Calculated properties

Crystal; Theory; Remark; Shortest Al–Ni bond length between adsorbate and surface [angstrom]; Shortest bond from adsorbate Al to surface Al [angstrom]; Shortest Cl–Al bond length between adsorbate and surface [angstrom]; Shortest I–Ni bond length between adsorbate and surface [angstrom]; Length of the longest Al-Cl bond within the adsorbed species [angstrom]; Intramolecular Al–I bond length of the adsorbed species [angstrom]
AlCl2I adsorbed on NiAl(110) exposing both Al and Ni atoms; rev-vdW-DF2; "a pose with a barely broken bond is lower; some starts fell apart, so it may be short-lived"; 2.31; 3.04; 2.59; 2.78; 2.23; 2.72